First-principles data

r2SCAN+rVV10+SOC predicts that Cu2 Ga2 S1 Te3 in C2 has an energy of mixing from CuGaS2 and CuGaTe2 in the I-42d structure of 28.89 meV/atom.